crystal & symmetry & system & functional & calculated VBM–CBM gap [eV] \\
\hline
CsI$_2$F & #123 & - & DFT (LDA) & 0.8 \\
SnSeTe & Pnma & (010) surface, 8.1 Å film & DFT-HSE06 & 0.9 \\